First-principles data

| Crystal | Space group | System | Functional | Remark | Result |
|---|---|---|---|---|---|
| calcium astatide | P-3m1 | +2% biaxial strain in the (0001) plane | HSE06+D3 | - | calculated Eg^dir 3.738 eV; hole conductivity effective mass (directional harmonic mean) 0.594 m₀; E(ε) − E(0) 3.130 meV per atom; average in-plane normal stress (+ tensile, − compressive) 0.561 GPa |
| Co4Cu5 intermetallic | I4/mmm | - | SevenNet-0 (machine-learned potential) | - | bulk modulus 178 GPa |
| NiSSe | P213 | - | HSE | - | calculated Eg 0.00 eV |
| ScZrRuIn intermetallic | P4mm | - | PET-MAD-S 1.6 (machine-learned potential) | - | lowest zone-centre optic mode frequency (negative when imaginary) 81.31 cm^-1 |
| barium rhodium sulfide BaRh2S6 | P-31m | - | LDA | - | near-Fermi-level density of states (DOS, window half-width ≈ 0.2 eV) 0.513 states/eV per atom |
| zinc thallium iron oxide Zn3TlFeO6 | R3m | - | GGA-PBEsol | - | crystal density 6.976 g cm⁻³; average nearest-neighbor distance 1.955 angstrom; lattice parameter a 3.314 angstrom; c 41.48 angstrom; ⟨dNN⟩ (Tl site, 6-fold coordination) 2.262 angstrom |
| Zr4HfTaMo2C8 | C2/m | +2% biaxial strain in the (001) plane | r²SCAN | - | V/N 12.3 Å^3/atom |
| silver copper gallium selenide AgCu2GaSe4 | I-42m | - | r²SCAN+D3(BJ) | doubtful: it includes the strain energy of another functional's geometry | heat of formation -0.32 eV atom⁻¹ |
| AgGaO8Se2 | C2/m | +2.4% uniaxial strain along [001] | GGA-PBEsol | - | V/N 13.7 Å^3/atom |
| V2Pt3Zn intermetallic | P4/mmm | - | SOGGA11 | - | near-Fermi-level density of states (DOS, window half-width ≈ 0.2 eV) 0.647 states/eV per atom |
| indium gallium nitride InGa3N4 | R3m | - | r²SCAN | - | V/N 12.4 Å^3/atom |
| GeSbScTe4 | R3m | - | r²SCAN+rVV10 | - | crystal density 5.887 g cm⁻³; average nearest-neighbor distance 2.900 angstrom; lattice parameter a 4.179 angstrom; c 41.95 angstrom; mean distance between the Te site and its first-shell neighbors 2.982 angstrom |